SbXe2F9 (Cc, monoclinic) by r²SCAN+rVV10 → nearest neighbours (Sb–F) 1.89 Å, nearest neighbours (Xe–F) 1.94 Å
La-Mg-Co-Ir compound La2Mg4CoIr (Amm2, orthorhombic) by r2SCAN → nearest neighbours (Mg–Ir) 2.76 Å, nearest neighbours (Mg–Co) 2.78 Å, nearest neighbours (La–Co) 2.94 Å, nearest neighbours (La–Ir) 2.99 Å
V-Mn-Ni-Ir compound VMnNiIr (Pmmm, orthorhombic) by r2SCAN → nearest neighbours (Mn–Ni) 2.59 Å, nearest neighbours (V–Ir) 2.59 Å
La-Fe-Al compound La6Fe9Al5 (I4/mcm, tetragonal) by r2SCAN → nearest neighbours (Fe–Fe) 2.45 Å, nearest neighbours (Fe–Al) 2.57 Å, nearest neighbours (La–Fe) 3.20 Å, nearest neighbours (La–Al) 3.33 Å
Ba2Pd6ZnSi (R-3m) by r2SCAN → nearest neighbours (Pd–Si) 2.42 Å, nearest neighbours (Pd–Zn) 2.49 Å, nearest neighbours (Ba–Pd) 3.18 Å
sodium barium copper sulfide NaBa2Cu3S5 (C2/m, monoclinic) by r2SCAN → nearest neighbours (S–S) 2.11 Å, nearest neighbours (Cu–S) 2.38 Å, nearest neighbours (Na–S) 2.86 Å, nearest neighbours (Ba–S) 3.10 Å
lanthanum cerium neodymium nitride La3CeNd2N6 (C2/m, monoclinic) by r2SCAN → nearest neighbours (Ce–N) 2.48 Å, nearest neighbours (Nd–N) 2.59 Å, nearest neighbours (La–N) 2.60 Å
La-Cu-Au-Ga compound LaCuAuGa2 (Imm2, orthorhombic) by r2SCAN → nearest neighbours (Cu–Ga) 2.38 Å, nearest neighbours (Cu–Au) 2.58 Å, nearest neighbours (La–Ga) 3.30 Å